r²SCAN+rVV10 gives YPSe2S2 [P-1, No. 2] a formation energy per atom of -1.11 eV per atom.
r²SCAN+U gives pyroxene MnSrGe2O6 a formation energy per atom of -2.32 eV per atom.
r²SCAN+rVV10 gives Sn3BF9 [P21/c, No. 14] a formation energy per atom of -2.67 eV per atom.
r2SCAN gives CdVO3Cl [Pnma] a formation energy per atom of -2.07 eV per atom.